Ti4Pt4Pb3Si (Amm2) by rev-vdW-DF2 (remark: doubtful: it includes the strain energy of another functional's geometry) → formation energy -0.5 eV per atom
Pt3InC (Pm-3m) by r2SCAN → formation energy 0.2 eV per atom